Relaxed structures from a DFT study of an O vacancy near the interface of SiO2 on Si0.5Ge0.5(001) strained to Si

They can include metastable forms and reference structures, such as a clean host or a free molecule. Learned potentials proposed many of the starting structures, and made any amorphous part.

A reaction's end (Ge44H9NO68Si89), relaxed in HSE06:
211
Lattice="10.8886 0 0 0 10.8886 0 0.5626 0.159 30.5215" pbc="T T T"
O 2.85 8.168 0.16
O 8.353 2.685 0.278
Si 4.388 4.163 0.645
Si 1.682 7.091 0.607
Si 1.308 1.239 0.72
Si 3.917 9.33 0.651
Si 7.263 1.555 0.783
Si 7.491 7.365 0.784
Si 9.129 9.122 0.763
Si 9.425 3.796 0.858
Si 2.793 5.412 1.887
Si 8.292 5.509 2.015
Ge 0.123 8.241 1.978
Ge 5.607 8.242 1.962
Si 2.787 10.88 2.026
Ge 5.697 2.808 2.067
Si 8.262 10.834 2.132
Ge 0.092 2.641 2.182
Ge 4.188 6.783 3.327
Ge 4.192 1.4 3.375
Si 1.519 4.097 3.403
Ge 9.691 6.807 3.442
Si 1.468 9.562 3.45
Si 6.997 4.176 3.487
Si 6.862 9.57 3.499
Ge 9.601 1.282 3.573
Si 2.867 2.784 4.802
Ge 5.536 5.451 4.848
Si 2.856 8.193 4.759
Si 8.286 8.209 4.805
Ge 5.511 0.027 4.883
Si 8.3 2.784 4.865
Ge 0.152 5.41 4.857
Ge 0.125 10.824 4.943
Ge 1.528 1.402 6.237
Ge 1.542 6.836 6.222
Ge 6.953 6.843 6.236
Si 4.131 9.532 6.231
Ge 6.941 1.415 6.258
Si 4.17 4.103 6.25
Si 9.641 4.088 6.266
Si 9.588 9.502 6.282
Si 2.841 5.444 7.644
Si 8.279 5.427 7.629
Ge 5.553 8.236 7.642
Si 2.82 10.876 7.64
Si 8.269 10.883 7.647
Ge 5.564 2.794 7.67
Ge 11.023 2.764 7.673
Ge 11.014 8.19 7.654
Ge 4.159 1.381 9.031
Ge 9.62 6.79 9.043
Ge 9.607 1.369 9.069
Si 1.521 4.11 9.056
Si 6.964 4.118 9.072
Ge 4.168 6.835 9.058
Si 1.488 9.555 9.056
Si 6.929 9.573 9.056
Si 2.863 2.784 10.447
Si 8.267 8.196 10.402
Si 8.279 2.767 10.48
Ge 5.563 5.445 10.464
Ge 11.005 5.406 10.46
Si 2.832 8.24 10.459
Ge 5.543 10.916 10.458
Ge 11.003 10.876 10.482
Ge 1.514 6.809 11.844
Si 9.565 9.517 11.812
Ge 1.544 1.401 11.853
Ge 6.887 1.43 11.905
Si 4.198 4.099 11.875
Si 9.638 4.076 11.882
Ge 6.947 6.845 11.862
Si 4.16 9.597 11.861
Si 8.253 5.398 13.236
Ge 10.929 8.156 13.193
Ge 5.553 8.273 13.238
Si 8.201 10.828 13.195
Ge 11.06 2.764 13.282
Si 2.891 5.451 13.252
Si 2.885 10.955 13.3
Ge 5.52 2.821 13.4
Ge 9.581 1.292 14.517
Si 1.463 9.524 14.477
Ge 9.528 6.792 14.641
Si 1.59 4.129 14.665
Ge 4.211 6.882 14.663
Si 6.882 9.584 14.707
Si 6.963 4.18 14.776
Ge 4.136 1.448 14.888
Si 10.948 10.742 15.807
Si 2.753 8.274 15.933
Si 8.314 2.662 15.991
Ge 10.986 5.427 15.956
Si 8.213 8.188 16.042
Ge 5.733 5.743 16.177
Si 3 3.088 16.296
Ge 5.622 10.951 16.251
O 1.049 0.863 16.633
Si 10.048 3.643 17.182
Si 1.63 6.678 17.192
Si 9.514 9.627 17.248
H 2.718 5.683 17.323
Si 3.974 9.627 17.381
Si 7.441 1.094 17.519
Si 4.535 4.323 17.542
Si 0.741 2.028 17.709
O 2.217 2.705 17.734
Ge 6.944 7.164 17.805
O 8.506 10.784 17.804
O 5.683 3.232 18.007
H 3.074 10.557 18.117
H 9.69 4.086 18.537
O 10.11 8.862 18.568
O 1.156 7.08 18.712
Si 5.353 8.577 18.902
O 7.362 1.767 19.017
O 11.134 1.301 19.063
N 4.059 4.926 19.068
H 3.653 5.835 19.196
Si 6.626 3.176 19.323
Si 10.693 7.612 19.413
O 7.657 4.422 19.466
O 9.622 6.392 19.49
H 3.655 4.268 19.719
Si 8.047 5.992 19.665
O 5.975 9.85 19.752
O 4.702 7.606 20.061
Si 10.916 1.272 20.654
O 5.797 3.091 20.691
O 11.099 8.145 20.882
O 9.352 1.226 21.088
O 0.694 2.617 21.216
O 7.757 6.337 21.236
Si 5.661 10.421 21.238
O 0.705 10.789 21.208
O 4.652 0.791 21.25
O 3.278 3.007 21.437
Si 4.735 2.354 21.644
Si 4.568 7.712 21.673
Si 10.943 9.441 21.831
O 1.618 4.977 21.938
O 7.044 10.922 21.879
O 3.052 7.289 22.035
O 9.353 9.689 22.048
Si 8.61 0.234 22.136
Si 1.824 3.358 22.078
O 4.947 9.234 22.085
O 5.546 6.716 22.473
Si 7.036 6.138 22.673
Si 2.339 6.098 22.859
O 6.994 4.578 23.119
O 5.248 2.564 23.16
O 0.764 9.171 23.246
O 8.786 0.845 23.611
O 1.649 2.802 23.576
O 3.483 5.275 23.645
O 1.332 6.719 23.947
O 7.738 6.972 23.872
Si 6.218 3.501 24.053
H 2.053 3.245 24.327
Si 0.661 8.102 24.446
O 10.024 7.79 24.79
O 7.224 2.545 24.867
Si 8.096 1.192 25.016
O 5.337 4.31 25.144
Si 3.94 5.106 25.172
Si 8.59 7.243 25.22
O 7.163 10.827 25.474
O 1.382 8.689 25.745
O 2.753 4.212 25.828
O 4.092 6.55 25.858
O 9.304 1.47 26.049
O 8.742 5.845 26.036
O 7.938 8.383 26.176
O 5.424 8.839 26.243
H 2.853 10.628 26.42
Si 6.865 9.566 26.453
O 0.768 2.691 26.676
Si 4.542 7.663 26.942
Si 2.144 9.456 26.942
Si 2.041 3.572 27.131
Si 10.161 2.253 27.161
O 9.379 3.639 27.501
Si 8.987 5.216 27.508
O 3.225 8.385 27.548
O 3.14 2.642 27.856
O 5.311 4.179 27.935
O 6.898 10.177 27.958
O 1.623 4.779 28.105
O 5.408 6.859 28.058
O 1.072 9.951 28.051
O 10.201 6.056 28.206
O 5.394 1.48 28.28
O 7.616 5.388 28.339
O 10.355 1.197 28.379
Si 4.586 2.853 28.539
Si 6.035 5.473 28.618
Si 6.154 0.251 29.026
Si 0.588 5.545 29.075
Si 11.02 10.774 29.079
O 9.91 9.768 29.708
O 1.417 6.724 29.802
H 7.755 7.289 29.877
O 5.085 10.246 29.851
O 7.242 0.93 29.999
O 4.422 3.169 30.117
O 10.895 4.494 30.14
O 5.771 5.397 30.22
H 2.474 2.297 30.262
O 0.97 0.343 30.374
